adsorbed Ta(CH3O)3(NH2) species on the N-terminated (10-11) facet of ε-phase TaN
functional: RPBE//rev-vdW-DF2
remark: the same calculation in rev-vdW-DF2 missed its lab check
formation energy (against Ta(s), CH4(g), H2O(g), NH3(g) and H2(g)): -0.84 eV

N_O defect in melt-quenched amorphous InGaZnO4 (quench rate: 270 K/ps), O site originally coordinated by three Zn (1.89, 1.95, 2.10 Å) and one In (2.17 Å), E_F at the CBM, referenced to ½N2 and ½O2
functional: HISS
remark: a learned potential made the glass; not checked against measurements, and a related check on crystals missed; one site in one model
formation energy (charge +1): 5.90 eV
formation energy (charge -1): 3.15 eV

an O vacancy near the interface of amorphous HfO2 on amorphous Al2O3, 4.2 Å into the amorphous Al2O3 from interface 2, at a site bonded to 3 Al, Fermi level at the VBM of amorphous HfO2, against O2 molecules
functional: HISS
remark: one site in one model; a nearby site is lower; a lower state of another sort isn't counted; a lower structure may be missing; not checked against measurements
formation energy (charge +2): -2.03 eV

SiH2Br adsorbate on a Mo/Si-terminated (110) slab of tetragonal MoSi2
functional: r²SCAN+rVV10//rev-vdW-DF2
remark: the same calculation in rev-vdW-DF2 missed its lab check; some starts fell apart, so it may be short-lived
formation energy (against SiH4(g), HBr(g) and H2(g)): -2.18 eV

CH2C(C)CCHCHC on Ru(0001)
functional: optB88-vdW//rev-vdW-DF2
remark: the same calculation in rev-vdW-DF2 missed its lab check
formation energy (against CH4(g) and H2(g)): 6.94 eV

CCOH on Ir(211)
functional: RPBE//rev-vdW-DF2
remark: the same calculation in rev-vdW-DF2 missed its lab check
formation energy (against CH4(g), H2O(g) and H2(g)): 2.95 eV

Al(C2H5)3F/RhAl(110) with mixed Al/Rh termination
functional: r²SCAN+rVV10//rev-vdW-DF2
remark: the same calculation in rev-vdW-DF2 missed its lab check; a bond is so stretched that an adsorbate may be little more than its pieces
formation energy (against Al(s), CH4(g), HF(g) and H2(g)): 1.26 eV

CCCHCHCC on Mo(110)
functional: r²SCAN+rVV10//rev-vdW-DF2
remark: the same calculation in rev-vdW-DF2 missed its lab check
formation energy (against CH4(g) and H2(g)): 5.62 eV

V_O in a-In-Ga-O (In:Ga = 2:1), mean over sites, Fermi level at the conduction band minimum, against ½O2
functional: DD-PBE0
remark: a learned potential made the glass; not checked against measurements; some of its traps are shallow in r2SCAN, and may ionise in a larger cell
formation energy (charge 0): 3.54 eV

CH3CH2CHC on the Si-terminated (111) surface of C54-phase TiSi2
functional: optB88-vdW//rev-vdW-DF2
remark: the same calculation in rev-vdW-DF2 missed its lab check
formation energy (against CH4(g) and H2(g)): 3.26 eV

CH3CHC on δ-Ni2Si(100), Ni-terminated, in the b < a < c axis setting
functional: rev-vdW-DF2
remark: this method missed its lab check
formation energy (against CH4(g) and H2(g)): 2.77 eV

SiHF adsorbed on the Si-terminated Mo3Si(110) surface
functional: optB88-vdW//rev-vdW-DF2
remark: the same calculation in rev-vdW-DF2 missed its lab check; some starts fell apart, so it may be short-lived
formation energy (against HF(g), SiH4(g) and H2(g)): -1.96 eV

Al(CH3)3I adsorbed on the Al-terminated Al3Ta(110) surface
functional: rev-vdW-DF2
remark: this method missed its lab check
formation energy (against Al(s), CH4(g), HI(g) and H2(g)): -0.43 eV

Co(PF3)4_ad on the mixed Co–Si termination of CoSi(100) already covered by Si adatoms at an areal density of 12.8 nm⁻², periodic surface cell of 1.56 square nanometres
functional: optB88-vdW//rev-vdW-DF2
remark: the same calculation in rev-vdW-DF2 missed its lab check on clean surfaces
formation energy (against Co(s), HF(g), PH3(g) and H2(g)): -9.54 eV

SiCl2I adsorbed on Ru/Si-terminated CsCl-type RuSi(110)
functional: r²SCAN+rVV10//rev-vdW-DF2
remark: the same calculation in rev-vdW-DF2 missed its lab check
formation energy (against HCl(g), SiH4(g), HI(g) and H2(g)): -4.33 eV

SiIOC(CH3)(CHC(CH3)(O)) adsorbed on Si-terminated MnP-type RhSi(011) (axes b < a < c)
functional: optB88-vdW//rev-vdW-DF2
remark: the same calculation in rev-vdW-DF2 missed its lab check
formation energy (against CH4(g), H2O(g), SiH4(g), HI(g) and H2(g)): 0.85 eV

W(CH3) on W(110)
functional: rev-vdW-DF2
remark: this method missed its lab check
formation energy (against W(s), CH4(g) and H2(g)): 1.41 eV

H2O impurity (one molecule, intact or as two OH) in amorphous 1:3:6 In-Ga-Zn oxide, at a site beside a void where it rests at charge 0 as two hydroxyls, with O bonded to Zn at 1.95 Å, Zn at 1.99 Å, Ga at 2.29 Å, and O bonded to Zn at 1.95 Å, Zn at 2.02 Å, Fermi level at the conduction band minimum, against water vapour
functional: HSE06 (relaxed in HSE06)
remark: a learned potential made the glass; not checked against measurements, and a related check on crystals missed; without dispersion; one site in one model
formation energy (charge 0): -0.54 eV

amorphous indium gallium zinc oxide (In:Ga:Zn = 2:3:1 in atomic ratio) with interstitial oxygen, at a site where it rests at charge 0 as a peroxide ion, with O bonded to Ga at 1.93 Å, In at 2.18 Å, In at 2.41 Å, and O bonded to Ga at 2.04 Å, Ga at 2.25 Å, Fermi level at the conduction band minimum, against ½O2
functional: r²SCAN
remark: a learned potential made the glass; not checked against measurements, and a related check on crystals missed; a single hole may be bound too weakly; one site in one model
formation energy (charge -1): -0.12 eV

CH2NHCHC on Ni(111)
functional: optB88-vdW//rev-vdW-DF2
remark: the same calculation in rev-vdW-DF2 missed its lab check
formation energy (against CH4(g), NH3(g) and H2(g)): 3.57 eV

PO(ads) on PtSi(011) (b < a < c setting) with outermost Si layer
functional: RPBE//rev-vdW-DF2
remark: the same calculation in rev-vdW-DF2 missed its lab check
formation energy (against H2O(g), PH3(g) and H2(g)): -0.66 eV

Rh(PF3)2 on Rh(211)
functional: r²SCAN+rVV10//rev-vdW-DF2
remark: the same calculation in rev-vdW-DF2 missed its lab check; some starts fell apart, so it may be short-lived; the slab's lower magnetic state isn't used
formation energy (against Rh(s), HF(g), PH3(g) and H2(g)): -6.75 eV

F on O's site in amorphous In-Ga oxide (In:Ga = 1:2), at an O site originally bonded to Ga at 1.88 Å, Ga at 1.94 Å, Ga at 2.03 Å, Ga at 2.07 Å, Fermi level at the conduction band minimum, against ½F2 and ½O2
functional: DD-PBE0
remark: a learned potential made the glass; not checked against measurements; one site in one model
formation energy (charge +1): 0.08 eV

an O vacancy near the interface of amorphous Al2O3 on amorphous InGaZnO4, 2.4 Å into the amorphous InGaZnO4 from interface 1, at a site bonded to 2 Ga + 1 Zn, Fermi level at the VBM of amorphous InGaZnO4, against O2 molecules
functional: HISS
remark: one site in one model; not checked against measurements
formation energy (charge +1): 1.29 eV
formation energy (charge 0): 4.22 eV